First-principles data

[hybrid DFT (HSE06)] monoclinic Al₄CoNb₂ (Cm), spin-unpolarized (remark: doubtful: it includes the strain energy of another functional's geometry): energy relative to the ferromagnetically initialized state = 984.2 meV per Co atom
[optB88-vdW] orthorhombic Co₂LaP (Cmmm), spin-unpolarized (remark: doubtful: it includes the strain energy of another functional's geometry): energy relative to the ferromagnetically initialized state = 1.89 meV per Co atom
[LDA (VWN)] tetragonal Au₅Co₄ (I4/mmm), spin-unpolarized (remark: doubtful: it includes the strain energy of another functional's geometry): energy relative to the ferromagnetically initialized state = 305.0 meV per Co atom
[GAM] tetragonal CoPbS₂ (P4/nmm), spin-unpolarized (remark: doubtful: it includes the strain energy of another functional's geometry): energy relative to the ferromagnetically initialized state = 20.44 meV per Co atom
[DFT-LDA] orthorhombic CoLiCl₃ (Cmc2₁), spin-unpolarized (remark: doubtful: it includes the strain energy of another functional's geometry): energy relative to the ferromagnetically initialized state = 603.8 meV per Co atom
[DFT (PBEsol)] orthorhombic Pd₂Co₅ (Immm), ↑↓↑↓ spin stacking of (110) planes (remark: doubtful): energy relative to the ferromagnetically initialized state = 202.9 meV per Co atom
[optPBE-vdW] CoPt2 (I41/amd), no spin (remark: doubtful: it includes the strain energy of another functional's geometry): energy relative to the ferromagnetically initialized state = 418.2 meV per Co atom
[DFT (PBEsol)] tetragonal Pt₄Co (I4/mmm), spin-unpolarized (remark: doubtful): energy relative to the ferromagnetically initialized state = 308.7 meV per Co atom
[hybrid DFT (HSE06)] rhombohedral Pd₂Co₃ (R3̄m), ↑↓↑↓ spin stacking of (112̄0) planes (remark: doubtful: it includes the strain energy of another functional's geometry): energy relative to the ferromagnetically initialized state = 116.1 meV per Co atom
[LDA (VWN)] D019 WCo3 (P63/mmc), no spin (remark: doubtful: it includes the strain energy of another functional's geometry): energy relative to the ferromagnetically initialized state = -1.25 meV per Co atom
[DFT (r2SCAN)] cubic Co₂W (Fd3̄m), ↑↓↑↓ spin stacking of (001) planes (remark: doubtful: it includes the strain energy of another functional's geometry): energy relative to the ferromagnetically initialized state = 93.40 meV per Co atom
[vdW-DF2] orthorhombic dicobalt boride (Co₂B) (Fddd), spin-unpolarized (remark: doubtful: it includes the strain energy of another functional's geometry): energy relative to the ferromagnetically initialized state = 100.6 meV per Co atom